- Cu1 K2 Nb1 Se4 (Fddd): r²SCAN+rVV10 density ρ 4.02 g/cm^3, decomposition energy (negative if stable) -4 meV atom⁻¹, cohesive energy of the solid 4.02 eV per atom
- Ag16Al15BSe8S24 (P1): r²SCANh calculated energy gap including spin-orbit interaction 2.92 eV, density ρ 4.25 g/cm^3, decomposition energy (negative if stable) 12 meV atom⁻¹
- Al5C3N (P63mc): r²SCAN density ρ 3.02 g/cm^3, decomposition energy (negative if stable) 55 meV atom⁻¹, cohesive energy of the solid 5.54 eV per atom [measured: density = 3.039 g/cm³ (X-ray density, X-ray diffraction)]
- moganite (SiO2) (C2/c), Ga on Si's site: r²SCAN, against HSE06's band edges acceptor level above the VBM 2.60 eV, deepest defect level measured from the nearest band edge 2.60 eV, defect luminescence band maximum 3.75 eV, classical barrier for nonradiative carrier capture 2.46 eV
- Mn3 O6 W1 (R3): r²SCAN overpotential for the oxygen evolution reaction (OER) 0.58 V, reaction Gibbs energy ΔG of the OH-to-O step 1.67 eV, OH adsorption free energy 0.43 eV, unsigned offset of the step free energy ΔG(OH → O) from 1.6 eV 0.07 eV
- O1 Zn3 Zr3 (Fd-3m): r²SCAN net spin moment 0.05 μ_B/atom
- In2 Sc3 Te6 (C2/m), Cl interstitial: r²SCAN+rVV10 partial atomic volume of a single added Cl atom 64.9 Å³, ΔM_tot of the cell on adding one Cl atom 0.00 Bohr magnetons
- Ca2InPN4 (I-4), (110) surface: r²SCAN (remark: may be polar) surface energy σ 1.42 J/m^2
- Al1 Ge1 Re1 (I4mm): r²SCAN density ρ 11.12 g/cm^3, decomposition energy (negative if stable) -23 meV atom⁻¹, cohesive energy of the solid 5.27 eV per atom
- Ga1 Mo1 O3 (C2/c): r²SCAN+U E_form -1.97 eV per atom
- Ag1 Hg2 In1 Te4 (I-42m): r²SCAN density ρ 6.77 g/cm^3, decomposition energy (negative if stable) 0 meV atom⁻¹, cohesive energy of the solid 2.20 eV per atom, DOS at EF 0.00 per eV per atom
- Fe47 Ge16 Ni1 (I4/mmm): r²SCAN bulk modulus 165 GPa
- alpha-Al2O3 (0001), atoms: as cut: r²SCAN+rVV10 ionisation potential from a semi-local functional 4.04 eV, semilocal EA -3.11 eV [measured: Al2O3 (phase not stated): electron affinity = 1.92 eV]
- Mg1 Mo2 O7 (P2_1/c), Li dopant on a Mg site: r²SCAN, against HSE06's band edges acceptor level above the VBM 1.55 eV, deepest defect level measured from the nearest band edge 1.55 eV
- Ti3SiN2 (P63/mmc), interstitial P: r²SCAN P–host binding energy for a single guest atom -2.06 eV, partial atomic volume of a single added P atom 11.6 Å³, ΔM_tot of the cell on adding one P atom 0.00 Bohr magnetons
- Ag3 Sb1 (Pmmn): r²SCAN net spin moment 0.00 μ_B/atom